Calculated properties

| formula | space group | system | theory | remark | result |
|---|---|---|---|---|---|
| ZnInGaO<sub>4</sub> | R3m, rhombohedral | Al atom occupying a Zn lattice site, ordered cell, defect charge +1 | r²SCAN | - | d(Al–O) for the 3 closest O atoms 1.81 Å; force constant k of the Al–O stretch (3 nearest O atoms) 10.4 eV/Å²; d(Al–O) for the 4th nearest O atom 1.82 Å; spring constant along the line from aluminum to the 4th closest oxygen atom 9.5 eV/Å²; d(Al–O) for the 5th nearest O atom 2.47 Å; spring constant along the line from aluminum to the 5th closest oxygen atom -2.6 eV/Å² |
| the reaction CHCHCCH* → CHCCHC* + H* on Cu(111) | - | - | r2SCAN+rVV10//rev-vdW-DF2 | the same calculation in rev-vdW-DF2 missed its lab check | forward barrier E<sub>a</sub>,fwd, referenced to the adsorbed reactant 1.66 eV |
| first transition state in the aqueous cleavage of the Zn-O bond of Zn(OH)(H2O)2-OZn(OH)(H2O)2 (a cluster model of an oxide of In, Ga, Zn or Sn, such as IGZO or ITO) by acetic acid | - | 3 further explicit waters, etchant at 1 mol/L, a path on which the metal first binds the new group; at this point: Zn-O forms | ωB97M-V/SMD//B3LYP-D4 | - | Wiberg index of the scissile Zn–O bond to the leaving group 0.22; IAO partial charge of the central Zn 1.55 e; intrinsic atomic orbital (IAO) charge of the departing oxygen -1.18 e |
| SiC | P6<sub>3</sub>mc, hexagonal | substitutional As on the Si site at the (6,2) double Shockley stacking fault on the (0001) plane, 4H polytype, Zhdanov notation read towards the Si face, charge state +1 | r²SCAN | - | net atomic charge of As from Bader analysis, site nearest the fault plane 1.38 e; nearest-neighbour distance of As at the site closest to the fault plane 1.927 Å; net atomic charge of As from Bader analysis, far from the fault 1.41 e; shortest interatomic distance to As at a site far from the fault 1.923 Å |
| bare W(110) surface | - | surface W atom (bonded to 10 W, and to Al of the adsorbate; level with the adsorbate-free surface's top heavy atom; W-W 2.69 to 3.19 Å, W-adsorbate Al 3.19 Å) beside the adsorbed product of the step AlMe3 → AlMe2* + Me*, 0.88 nm⁻² coverage | RPBE ΔSCF on r2SCAN+rVV10 geometries | its lab check passed, but had no case like this; the product may have lower forms | W 4f7/2 BE (vs. E<sub>F</sub>, one-point calibration to experiment) 31.24 eV; E<sub>B</sub>(W 4f7/2) − E<sub>B</sub>(substrate W 4f7/2) -0.15 eV |
| an isolated pair of neutral O and Ni atoms | - | lowest electronic state found, spin-unrestricted | scalar-relativistic r2SCAN | - | excess of α over β electrons at an interatomic distance of 0.9 Å 2; excess of α over β electrons at an interatomic distance of 1 Å 2; excess of α over β electrons at an interatomic distance of 1.1 Å 2; excess of α over β electrons at an interatomic distance of 1.2 Å 2; excess of α over β electrons at an interatomic distance of 1.3 Å 2; excess of α over β electrons at an interatomic distance of 1.4 Å 2 |
| C | Fd-3m, cubic | substitutional Cl impurity, defect conc. 1E20/cm3, q = -1, 2 unpaired e⁻, excl. free-carrier scattering | HSE06 (partly with r2SCAN force constants) + T-matrix and Boltzmann transport | the same calculation in r2SCAN missed its lab check on dopants that give free carriers; leaves out scattering by the defect's spin or reorientation; from a small supercell, whose images affect the defect strongly | LTC at 300 K with the defect modelled solely by its mass difference ΔM 991 W/mK; LTC at 300 K with the defect modelled solely by changes in interatomic force constants 791 W/mK |
| clean p(2×2)-reconstructed Si(100) surface with asymmetric dimers | - | reaction Si2H6 → SiH3* + SiH3*, 10 Pa gas pressure, 1.18 nm² cell | transition-state theory on HSE06-D3(BJ)//r2SCAN+rVV10 | r2SCAN+rVV10 missed its lab check on sticking probabilities; a lower path may exist; an approximate top, which may be no true saddle | log10 of the first-order rate constant for reaction of the adsorbed species, in s⁻¹, at 250 °C 5.5 |
| Ge-doped polar orthorhombic ZrO<sub>2</sub> (Pca2₁) with Ge on 6.25% of cation sites | - | (111) film, 0% biaxial strain, Zr<sub>30</sub>Ge<sub>2</sub>O<sub>64</sub> SQS cell, homogeneous polarization switching via Pbcm with O crossing the cation planes | r2SCAN+rVV10 | - | mean anion displacement between the two polarization states, relative to the cations 0.798 Å; mean effective charge of an anion over its switching displacement -2.03 e |
| α-quartz SiO<sub>2</sub> | - | Au<sub>i</sub> diffusion, path: the lowest for long-range travel along one line, charge +1 | GGA-PBEsol | a rival form or path lies close; not checked against measurements | migration volume (positive if pressure raises the barrier) 6.1 Å^3; rate of change of the diffusion barrier with equibiaxial tensile strain in the (001) plane -25 meV/%; minimum strain derivative of the migration barrier over orientations, uniaxial stress along [100] (tensile strain positive) -46 meV/%; largest (most positive) strain coefficient of the migration energy among orientations, under uniaxial tension along [100] 23 meV/% |
| dissociative electron ionisation of isolated BCl<sub>2</sub>(O<sub>2</sub>CH) (products: BCl<sub>2</sub>, rearranged O<sub>2</sub>CH⁺, 2 e⁻) | - | - | r2SCAN-D4//ωB97X-D3(BJ) | not checked against measurements | reaction threshold energy from thermochemistry at 0 K 12.91 eV |
| the second transition state in the aqueous cleavage of the Si-Si bond of SiH2(OH)-Si(SiH3)2GeH3 (a cluster model of SiGe) by OH⁻ | - | 3 further explicit waters, etchant at 1 mol/L, associative path; at this point: Si-Si breaks | B3LYP-D4/C-PCM | - | Si–Si distance to the leaving group 2.720 Å; magnitude of the unstable-mode frequency 104 cm^-1 |
| peroxide-type STH defect (q = +2) in a-InGaZnO (In/Ga/Zn = 1/3/2) | - | residing within a few Å of an O atom with states at the top of the valence band, original first shell: 2 Ga at 1.84 and 1.86 Å, 1 Zn at 1.97 Å | DD-PBE0 | a learned potential made the glass; not checked against measurements, and a related check on crystals missed; one site in one model | (2+/0) charge transition level below the CBM 2.54 eV; (2+/0) charge transition level above the VBM 1.45 eV |
| CH<sub>3</sub>CH<sub>2</sub>I adsorbed on Mo(110) with a precoverage of 2.9 (CH<sub>3</sub>)<sub>3</sub>CN nm⁻² | - | 1.75 nm² surface supercell | RPBE//rev-vdW-DF2 | the same calculation in rev-vdW-DF2 missed its lab check on clean surfaces | binding energy to the surface (negative if bound) 0.44 eV |
| gas-phase reaction Lu(OtBu)3 → Lu(OtBu)2 + OtBu | - | - | ωB97M-V//PBE0-D3(BJ) | not checked against measurements | bond dissociation enthalpy at 298 K 455.5 kJ mol⁻¹; ΔG<sub>rxn</sub> at 298 K and 1 bar 407 kJ mol⁻¹; ΔG<sub>rxn</sub> at 500 K and 1 bar 371 kJ mol⁻¹; ΔG<sub>rxn</sub> at 700 K and 1 bar 335 kJ mol⁻¹ |
| reaction Sc(CH3CH(CH2)CH3)Cp2* → ScCp2* + CH3CH(CH2)CH3* on Al/Sc-terminated Al3Sc(111) | - | - | optB88-vdW//rev-vdW-DF2 | the same calculation in rev-vdW-DF2 missed its lab check; a pose with a barely broken bond is lower | forward barrier E<sub>a</sub>,fwd, referenced to the adsorbed reactant 0.21 eV |
| PdAl | P2<sub>1</sub>3, cubic | (201) surface, outer planes as cut: Pd/Al/Al/Al at depths of 0.0/0.2/0.5/0.9 Å | optB88-vdW//rev-vdW-DF2 | not checked against measurements | surface energy (at mid-range chemical potentials) 1.8 J m⁻² |
| CuAl<sub>2</sub> | I4/mcm, tetragonal | Ir atom occupying a Cu lattice site | PBEsol + defect scattering theory | not checked against measurements | direction-averaged residual resistivity per atomic percent in the dilute limit 4.78 μΩ cm per at.% |
| interstitial H in amorphous In-Ga-Zn oxide (In:Ga:Zn = 4:1:1) | - | charge -1, with H bonded to In at 1.81 Å, In at 2.02 Å, In at 2.40 Å, and 2.42 Å from the nearest O | r²SCAN | a learned potential made the glass; this method's wavenumbers just missed their lab check | highest harmonic vibrational frequency of H 1622 cm^-1; q<sub>Bader</sub>(H) -0.45 e |
| gallium zinc oxide (amorphous, 1 Ga per 2 Zn) | - | metal with a share of the trapped electrons at interstitial H (charge -1; with two electrons trapped on metals) | r2SCAN ΔSCF | not checked against measurements; a learned potential made the glass; without the cell's charged background, about 0.2 eV higher per unit of positive charge; some sites may ionize in a larger cell; some sites include a lasting rearrangement of the glass; most sites are probably less stable than at charge +1 | average Ga 2p chemical shift at 5 gallium sites from the mean gallium binding energy in the defect-free film -0.91 eV; ΔE<sub>B</sub>(Ga 2p) relative to the Ga average in the defect-free film (minimum of 5 Ga sites) -1.26 eV; maximum ΔE<sub>B</sub>(Ga 2p) over 5 Ga-occupied sites, referenced to the mean for Ga in the defect-free film -0.62 eV; average Zn 2p chemical shift at 9 zinc sites from the mean zinc binding energy in the defect-free film -0.15 eV; ΔE<sub>B</sub>(Zn 2p) relative to the Zn average in the defect-free film (minimum of 9 Zn sites) -0.43 eV; maximum ΔE<sub>B</sub>(Zn 2p) over 9 Zn-occupied sites, referenced to the mean for Zn in the defect-free film 0.26 eV |
| Si(OEt)4 adsorbed on bare α-Al2O3(0001) | - | coverage 0.73 per nm², intact | r2SCAN+rVV10 | not checked against measurements | ΔE<sub>ads</sub> (negative means binding) -2.50 eV |
| fluorite-type CoSi<sub>2</sub>(111) (Si termination) annealed after random deposition of 8.2 fluorine atoms per nm² | - | avg. of 2 samples in a 147 Å² surface cell, top layer to next (Co) layer 0.77 Å as cut | r²SCAN | not checked against measurements | k∥-conserving fraction of electron reflection 0.60; electron interband reflection coefficient 0.49 |
| bare Rh(111) surface | - | surface Rh atom (bonded to H and 9 Rh; level with the adsorbate-free surface's top heavy atom; one of 3 alike) beside reacted HBr (split into Br (on Rh) and H (on Rh)), 1.01 nm⁻² coverage | PBEsol ΔSCF on r2SCAN+rVV10 geometries | other products may be lower | Rh 3d5/2 BE (vs. E<sub>F</sub>, one-point calibration to experiment) 306.79 eV; E<sub>B</sub>(Rh 3d5/2) − E<sub>B</sub>(substrate Rh 3d5/2) -0.43 eV |
| amorphous Ga-Zn oxide (Ga:Zn = 5:1) | - | Ga atom (neighbours O at 1.79, 1.84, 1.87 and 1.87 Å; nearest metal Zn at 3.02 Å; 4.48 Å from the defect) at an O vacancy (charge +1; the missing O was bonded to 3 Ga; nearest metals Ga at 1.6 Å, Ga at 2.3 Å, Ga at 2.5 Å, Ga at 2.9 Å and Ga at 3.3 Å) | r²SCAN | not checked against measurements; a learned potential made the glass; it may ionize in a larger cell; this method's Ga and In couplings were 30 to 70% too small in two measured radicals; the isotropic part lacks core polarization; this form is never the stable one in HSE06 | isotropic component of the ⁶⁹Ga hyperfine coupling tensor 97.0 MHz; gallium-69 principal hyperfine value of least magnitude 95.0 MHz; gallium-69 principal hyperfine parameter A of intermediate magnitude 95.0 MHz; principal value of A(⁶⁹Ga) with the largest magnitude 102 MHz |